DFT results

Within LAK on r2SCAN geometries, a Zn atom (bonded to 4 O; 3.37 Å from the defect) at an O vacancy holding one H (charge -1; as H on metal; the missing O was bonded to 2 In and 2 Zn; nearest metals Zn at 2.1 Å, In at 2.2 Å, In at 2.3 Å, Zn at 2.8 Å and Zn at 3.0 Å) in a-InZnO (In:Zn = 1:3) (remark: such values missed their lab check; a learned potential made the glass; it may ionize in a larger cell; metals trap two of the electrons, and in HSE06 such forms are almost never as stable as charge +1) is found to have a ⁶⁷Zn C_Q of 22.1 MHz.
Within HSE06 on r2SCAN geometries, a Zn atom (bonded to 4 O; 2.57 Å from the defect) at an O vacancy (charge +2; the missing O was bonded to 4 Zn; nearest metals Zn at 2.3 Å, Zn at 2.4 Å, Zn at 2.6 Å, Zn at 3.3 Å and Zn at 3.4 Å) in a-GaZnO (Ga:Zn = 1:5) (remark: such values missed their lab check; a learned potential made the glass) is found to have a ⁶⁷Zn C_Q of 35.5 MHz.
Within LAK on r2SCAN geometries, a Zn atom (bonded to 4 O; 3.89 Å from the defect) at interstitial H (charge -1; as H on metal; nearest metals Zn at 1.7 Å, Zn at 1.7 Å, Zn at 1.7 Å, Zn at 3.3 Å and Zn at 3.4 Å) in a-InZnO (In:Zn = 1:5) (remark: such values missed their lab check; a learned potential made the glass; usually not the lowest form at this charge) is found to have a ⁶⁷Zn C_Q of -18.7 MHz.
Within HSE06 on r2SCAN geometries, a Zn atom (bonded to 3 O; to 4 O without the defect; 1.79 Å from the defect) at an O vacancy (charge 0; the missing O was bonded to 1 Ga and 2 Zn; nearest metals Ga at 1.5 Å, Zn at 1.6 Å, Zn at 1.8 Å, Zn at 2.9 Å and Zn at 3.8 Å) in amorphous Ga-Zn oxide (Ga:Zn = 1:1) (remark: such values missed their lab check; a learned potential made the glass) is found to have a ⁶⁷Zn C_Q of -25.1 MHz.
A Zn atom (bonded to 4 O and 1 H; to 4 O without the defect; 1.96 Å from the defect) at interstitial H (charge -1; as H on metal; nearest metals Zn at 1.6 Å, Zn at 2.0 Å, Zn at 2.7 Å, Zn at 2.9 Å and Zn at 3.0 Å) in a-GaZnO (Ga:Zn = 1:2) was studied in HSE06 on r2SCAN geometries (remark: such values missed their lab check; a learned potential made the glass; usually not the lowest form at this charge; includes a lasting rearrangement of the glass), where its ⁶⁷Zn C_Q equals 20.5 MHz.
A Zn atom (bonded to 4 O; 3.25 Å from the defect) at interstitial H (charge +1; as a hydroxyl; nearest metals Ga at 2.4 Å, Ga at 2.4 Å, Ga at 2.7 Å, In at 3.1 Å and Ga at 3.1 Å) in amorphous 1:4:1 indium-gallium-zinc oxide was studied in DFT (r2SCAN) (remark: such values missed their lab check; a learned potential made the glass), where its ⁶⁷Zn C_Q equals 20.7 MHz and its electric field gradient asymmetry parameter equals 0.58.
A Zn atom (bonded to 4 O; 3.27 Å from the defect) at an O vacancy (charge +2; the missing O was bonded to 2 Ga and 1 Zn; nearest metals Zn at 2.4 Å, Ga at 2.5 Å, Ga at 2.8 Å, Ga at 2.9 Å and Zn at 3.3 Å) in a-GaZnO (Ga:Zn = 2:1) was studied in DFT (r2SCAN) (remark: such values missed their lab check; a learned potential made the glass), where its ⁶⁷Zn C_Q equals 22.1 MHz and its electric field gradient asymmetry parameter equals 0.27.
A Zn atom (neighbours O at 1.93, 1.98 and 2.00 Å; H at 1.62 Å; nearest metal Zn at 2.72 Å; 1.62 Å from the defect) at an O vacancy holding one H (charge -1; as H on metal; the missing O was bonded to 1 Ga and 3 Zn; nearest metals Zn at 1.9 Å, Zn at 2.0 Å, Ga at 2.1 Å, Zn at 2.7 Å and Ga at 2.8 Å) in amorphous In-Ga-Zn oxide (In:Ga:Zn = 1:3:6) was studied in HSE06 on r2SCAN geometries (remark: such values missed their lab check; a learned potential made the glass; metals trap two of the electrons, and in HSE06 such forms are almost never as stable as charge +1; the sign means little, as η is near 1), where its ⁶⁷Zn C_Q equals -17.7 MHz and its electric field gradient asymmetry parameter equals 0.89.
Within DFT (r2SCAN), a Zn atom (bonded to 4 O at 1.91 to 2.15 Å) in amorphous 5:1:6 indium-gallium-zinc oxide (undefected host, quenched structure no. 6) (remark: such values missed their lab check; a learned potential made the glass) is found to have a ⁶⁷Zn C_Q of 26.8 MHz and an electric field gradient asymmetry parameter of 0.28.
Within DFT (r2SCAN), a Zn atom (bonded to 5 O at 1.98 to 2.39 Å) in a-InZnO (In:Zn = 1:2) (undefected host, quenched structure no. 7) (remark: such values missed their lab check; a learned potential made the glass) is found to have a ⁶⁷Zn C_Q of 34.9 MHz and an electric field gradient asymmetry parameter of 0.39.
A Zn atom (bonded to 4 O; 2.80 Å from the defect) at an O vacancy holding one H (charge -1; as H on metal; the missing O was bonded to 1 Ga and 3 Zn; nearest metals Zn at 1.7 Å, Ga at 2.1 Å, Zn at 2.5 Å, Zn at 2.8 Å and In at 2.8 Å) in amorphous 2:1:2 indium-gallium-zinc oxide was studied in HSE06 on r2SCAN geometries (remark: such values missed their lab check; a learned potential made the glass; it may ionize in a larger cell; metals trap two of the electrons, and in HSE06 such forms are almost never as stable as charge +1), where its ⁶⁷Zn C_Q equals -23.9 MHz.
A Zn atom (bonded to 4 O; 2.70 Å from the defect) at an O vacancy holding two H (charge +2; as one H on metal and a hydroxyl; the missing O was bonded to 1 Ga and 3 Zn; nearest metals Zn at 1.9 Å, Zn at 2.0 Å, Zn at 2.3 Å, Ga at 3.1 Å and Zn at 3.4 Å) in amorphous In-Ga-Zn oxide (In:Ga:Zn = 2:1:3) was studied in HSE06 on r2SCAN geometries (remark: such values missed their lab check; a learned potential made the glass), where its ⁶⁷Zn C_Q equals -22.4 MHz.